Calculated properties

At the r2SCAN+D3(BJ) level, tetragonal Ca2SbAu (I4/mmm) shows an atomic volume of 25.5 Å³ per atom.

At the HISS+SOC level, tetragonal nickel platinum boride NiPtB2 (I-4m2) (at a pressure of 4.5 GPa) shows an atomic volume of 11.8 Å³ per atom.